Simulation summary

Calculations on an ordered substitutional alloy with Rh occupying 1/16 of the W sites in W [Im-3m, no. 229] (charge-neutral W15Rh cell with Pm-3m symmetry, uniaxial tensile loading along [100], all other stress components relaxed to zero) with r2SCAN yield a volume change at 1% tensile strain of 0.4 %, a volume change at 2.5% tensile strain of 1.0 %, a volume change at 5% tensile strain of 2.0 %, a volume change at 7.5% tensile strain of 2.8 %, a volume change at 10% tensile strain of 3.5 % and a volume change at 12.5% tensile strain of 3.9 %.